Computed values

When orthorhombic intermetallic Zr₂Co₂Ni (space group Immm) is calculated with SOGGA, the density of electronic states g(E) within roughly 0.4 eV on either side of the Fermi level is 1.173 states/eV per atom.
We ran PBEsol on Mg_Ti in cubic intermetallic TiRhCo₄ (space group F4̄3m) (1 of 4 replaced) (remark: doubtful) and found that its substitution energy E_sub is 1.55 eV.
When neutral Y_Ca in tetragonal CaYPd₅Ge₂ (calcium yttrium palladium germanide) (space group P4/mmm) (36-atom supercell) is calculated with r2SCAN, the density of electronic states g(E) within roughly 0.4 eV on either side of the Fermi level is 0.436 states/eV per atom.
We ran rVV10 on an ultrathin sheet of monoclinic Tl₂HfSe₃ (thallium hafnium selenide) (space group P2₁/m) (1 monolayer) and found that its CBM effective mass is 0.56 m_e.
We ran r2SCAN-L on trigonal intermetallic Ti₄Nb₃Pt₂ (space group P3̄m1) and found that its calculated band gap is 0.00 eV.
We ran HSE06 on SrMg3Cu (space group P21/m) and found that its density of electronic states g(E) within roughly 0.2 eV on either side of the Fermi level is 0.450 states/eV per atom.
When monoclinic ZrTiNi₄Te₆ (zirconium titanium nickel telluride) (space group Pm) is calculated with LDA (remark: doubtful: it includes the strain energy of another functional's geometry), the ΔE_mix vs. P21/m TiNi₂Te₃ and P21/m ZrNi₂Te₃ is 3.154 meV per atom.
When TaVAl (space group Imma) is calculated with r2SCAN+SOC, the density of electronic states g(E) within roughly 0.4 eV on either side of the Fermi level is 0.758 states/eV per atom.
When an ultrathin sheet of monoclinic W₂SeTe₃ (space group P2₁/m) (2 monolayers) is calculated with r2SCAN+rVV10, the IP is 4.68 eV.
We ran PBEsol on IrCo3Ni (space group R3m) and found that its calculated band gap is 0.00 eV.
We ran r2SCAN+rVV10 on orthorhombic intermetallic CrFeIr₂ (space group Pmm2) (remark: doubtful: the cells may be in different spin or electronic states, so their differences needn't come from the stated change) and found that its density of electronic states g(E) within roughly 0.4 eV on either side of the Fermi level is 0.894 states/eV per atom.
We ran r2SCAN on Mn3CoNi4Al8 (space group I4/mmm) (remark: doubtful) and found that its enthalpy of formation is -0.50 eV atom⁻¹.
When triclinic In₂AlGaSe₆ (indium aluminum gallium selenide) (space group P1) is calculated with PET-OMat-S (machine-learned potential), the K0 is 22 GPa.
We ran PBEsol on monoclinic PdGeBi(100) (space group C2/m) (film thickness 4.4 Å) and found that its work function is 4.01 eV.
When neutral Ga_P (site 2 of 2) in orthorhombic GaAl₅P₃Sb₃ (space group Pmm2) (24-atom supercell) is calculated with HSE06 (remark: doubtful: the moment doesn't fit the electron count, so bands are partly filled on this k-mesh), the calculated maximum bandgap in the neighbourhood of the Fermi energy is 0.423 eV, the calculated energy gap between occupied and unoccupied states is 0.000 eV, the total spin magnetic moment of the cell is 1 μB and the maximum local spin moment is 0.148 μB.
We ran r2SCAN on monoclinic PtGeSb(001) (space group P2₁/c) (film thickness 8.8 Å) (remark: doubtful: it includes the strain energy of another functional's geometry) and found that its γ_surf is 0.95 J/m².
We ran LDA on the (110) surface of LiTl (space group Pm-3m) (21.7 Å film) (remark: doubtful: it includes the strain energy of another functional's geometry) and found that its γ_surf is 0.59 J/m².
When Ra2ScSbO6 (space group Fm-3m) is calculated with PET-MAD-S 1.6 (machine-learned potential), the shear modulus (VRH average) is 89.63 GPa, the VRH Young's modulus is 217.6 GPa, the C11 is 234.4 GPa, the C12 is 73.13 GPa, the C44 is 96.17 GPa and the Poisson's ratio (Voigt–Reuss–Hill average) is 0.214.
We ran HSE06 on trigonal intermetallic Pd₂CuIn(112̄0) (space group P3m1) (film thickness 4.4 Å) and found that its work function is 4.30 eV.
We ran BEEF-vdW on cubic intermetallic VMnFeGa(110) (space group F4̄3m) (film thickness 8.0 Å) (remark: doubtful) and found that its work function is 4.67 eV.
When KAs2 (space group C2/m) is calculated with HSE06, the enthalpy of formation is -0.41 eV atom⁻¹. In the lab, KAs2 (phase not stated) shows a formation enthalpy of -127.2 kJ/mol (298 K).
We ran HSE06 on a neutral Ga interstitial in YRh2GaSi (space group P4/nmm) (30-atom cell, from the pure elements) (remark: doubtful: it includes the strain energy of another functional's geometry) and found that its formation enthalpy is 2.06 eV.
We ran HISS on the (110) surface of CsBH4 (space group F-43m) (12.8 Å film) (remark: doubtful: it includes the strain energy of another functional's geometry) and found that its γ_surf is 0.17 J/m².
We ran r2SCAN on D019 Ni₃Al(0001) (film thickness 8.1 Å) and found that its net spin moment is 0.27 μ_B/atom.